Calculated properties

Task: estimate the vdW-DF2 result for the (11-20) F3 Na1 surface [R-3m, no. 166] (7.4 Å slab).
Answer: electron affinity 6.95 eV

Q: What does r2SCAN+SOC give for the (101) Cu4 Sn2 Sr1 surface [I4/mcm, no. 140] (14.0 Å slab)?
A: The work function is 3.83 eV.

Q: What does BEEF-vdW give for the point defect Bi(Mn) in Al1 Fe2 Mn1 [I4/mmm, no. 139] (on 1 of 8 sublattice sites)?
A: The net spin moment of the cell is 2.001 μB and the largest spin moment on one atom is 2.261 μB.

Task: estimate the HSE06 result for the (11-20) Rb1 Sc1 Te2 surface [P63/mmc, no. 194] (8.5 Å slab).
Answer: ionization potential 4.72 eV

Task: estimate the r2SCAN+D4 result for Cd3 Mg1 Se2 Te2 [Amm2, no. 38].
Answer: calculated widest gap near the Fermi level 1.280 eV and calculated gap between filled and empty levels 1.280 eV

Q: What does r2SCAN give for the (110) Al1 Mo2 Ti1 surface [F-43m, no. 216] (6.6 Å slab)?
A: The calculated band gap is 0.00 eV.

Task: estimate the N12 result for the point defect V(Ta)^{0} in Ta2 Zr1 [Fd-3m, no. 227] (Ta-rich environment, 24 atoms per supercell) (remark: doubtful: it includes the strain energy of another functional's geometry).
Answer: formation energy 2.08 eV

Task: estimate the HSE12+SOC result for the (11-20) Ge1 S2 Sc3 surface [P-3m1, no. 164] (5.6 Å slab) (remark: doubtful: it includes the strain energy of another functional's geometry).
Answer: surface energy 1.32 J/m2